* ordered Mg₀.₅Cd₀.₅GeP₂ in No. 82: DFT-r2SCAN second-order elastic constant C11 112 GPa, second-order elastic constant C12 53.1 GPa, second-order elastic constant C13 58.0 GPa, second-order elastic constant C33 93.8 GPa, second-order elastic constant C44 51.0 GPa, second-order elastic constant C66 46.3 GPa
* MnTeS in No. 216: DFT-r2SCAN main component Vzz of the EFG tensor at Mn -1.32 ×10²¹ V/m², ηQ(Mn) 0.71, magnitude of the Mn quadrupole coupling constant 10.5 MHz, highest-frequency Mn NQR line 2.92 MHz, main component Vzz of the EFG tensor at Te 5.44 ×10²¹ V/m², ηQ(Te) 0.02